Computed values

With r2SCAN meta-GGA, we obtain for polar orthorhombic (Pca21) HfO2 with Ta on 6.25% of the cation sites and N on 3.12% of the anion sites (stress-free, one quasi-random Hf30Ta2O62N2 cell, uniform polarization reversal with oxygen crossing the cation planes, through Pbcm) (remark: the same calculation in r2SCAN+rVV10 missed its lab check; real films switch at far lower fields) an intrinsic coercive field from the path's steepest slope (forward) of 18.3 MV/cm and an intrinsic coercive field from the path's steepest slope (backward) of 18.2 MV/cm.